Computed values

Within DFT-LDA, Ag1 In2 Pt3 [P4/mmm] is found to have a D(E) averaged from about 0.2 eV below to about 0.2 eV above E_F of 0.396 states/eV per atom.
Within DFT (PBEsol), Ge4 Pb1 Si10 Sn1 [Amm2] (+1.5% (010) biaxial strain) is found to have an E(ε) − E(0) of 5.137 meV atom⁻¹ and a mean in-plane stress σ_∥ (positive = tensile) of 2.465 GPa.
Within DFT (PBEsol), ScCr2Si2 [I4/mmm] (remark: not the ground state; doubtful) is found to have a magnetic moment per atom of 0.2 Bohr magnetons per atom.
Within DFT (PBEsol), Cr2 N4 Ti1 V1 [Pmm2] (4.5 GPa) (remark: doubtful) is found to have a magnetic moment per atom of 0.4 Bohr magnetons per atom.